{"compound": "Si7Sn", "space_group": "No. 156", "system": "P_Si (site 1 of 7), 1 in every 28 substituted", "method": "DFT-r2SCAN", "electronic DOS in a window of about ±0.4 eV centered on the Fermi energy [states/eV per atom]": 0.137}
{"compound": "AgBe2LiP2", "space_group": "No. 99", "method": "PET-OMat-S (machine-learned potential)", "cell volume per atom [A^3/atom]": 13.7}
{"compound": "Ge6Si5Sn", "space_group": "No. 8", "system": "neutral Vac_Si (site 4 of 5), supercell size: 36 atoms, reference: pure elements", "method": "MACE-MPA-0 (machine-learned potential)", "E_form [eV]": 2.11}
{"compound": "Cd3Ag3In2", "space_group": "Fmmm", "method": "r²SCAN+D3(BJ)-ATM", "electronic DOS in a window of about ±0.4 eV centered on the Fermi energy [states/eV per atom]": 0.304, "E_mix (ref. Ag3In and Cd3In, both Pm-3m) [meV per atom]": 10.54}
{"compound": "fergusonite yttrium niobate", "space_group": "No. 15", "system": "(010) slab, film thickness 5.5 Å", "method": "SevenNet-l3i5 (machine-learned potential)", "specific surface energy [J m-2]": 0.96}
{"compound": "Mo2Si8TaW", "space_group": "No. 35", "system": "(010) slab, film thickness 7.9 Å", "method": "DFT-PBEsol", "specific surface energy [J m-2]": 2.48}
{"compound": "MoRe3S4Te4", "space_group": "No. 160", "system": "Bi_Mo, 1 in every 4 substituted", "method": "DFT-r2SCAN", "substitution energy [eV]": 3.39}
{"compound": "titanium orthosilicate", "space_group": "No. 3", "system": "neutral Vac_Ti (site 2 of 3), supercell of 36 atoms", "method": "DFT-PBEsol", "computed largest gap near E_F [eV]": 1.765, "computed E_LUMO − E_HOMO [eV]": 0.164}